Crystal & Space group & System & Theory & Unit-cell parameter a [Å] & Length of lattice vector b [Å] & Lattice constant c [Å] & D$_{calc}$ [g/cc] & Nearest-neighbor distance averaged over all atoms [Å] \\
\hline
Ba$_2$SrO$_3$ & Immm & chemically ordered, Imm2 & HSE06 & 3.812 & 5.411 & 11.53 & 5.728 & 2.654 \\